DFT results

PBEsol gives w-BN(11-20) [P6_3mc, hexagonal] (3.8 Å thick film) a surface formation energy of 2.85 J m⁻².